Task: estimate the PBEsol result for an ultrathin sheet of Ge1 S1 Se7 Sn3.
Answer: hole conductivity effective mass (directional harmonic mean) 0.341 m₀

Q: What does PBE give for tetragonal zirconium titanate (ZrTiO₄) in P4/mmm, #123?
A: The hole conductivity effective mass (directional harmonic mean) is 0.606 m₀.

Q: What does LDA give for hexagonal Mo1 Se1 Te1 in P6₃mc, #186?
A: The hole conductivity effective mass (directional harmonic mean) is 0.997 m₀.

Q: What does PBE give for trigonal Bi1 Cl6 Cu1 Rb2 in P3̄m1, #164 (remark: doubtful)?
A: The hole conductivity effective mass (directional harmonic mean) is 4.508 m₀.

Q: What does GLLB-SC give for trigonal As2 C1 Pb1 Se5 in P3m1, #156 (remark: doubtful: the gap is so narrow that the bands may be inverted)?
A: The hole conductivity effective mass (directional harmonic mean) is 0.203 m₀.

Task: estimate the r2SCAN result for an ultrathin sheet of Hf2 S2 Se1 Te1.
Answer: hole conductivity effective mass (directional harmonic mean) 0.236 m₀

Task: estimate the LDA result for monoclinic S10 Ta3 V1 in Pm, #6.
Answer: hole conductivity effective mass (directional harmonic mean) 1.514 m₀

Q: What does PBE+D3(BJ) give for rhombohedral Al4 As2 P1 Sb1 in R3m, #160?
A: The hole conductivity effective mass (directional harmonic mean) is 0.267 m₀.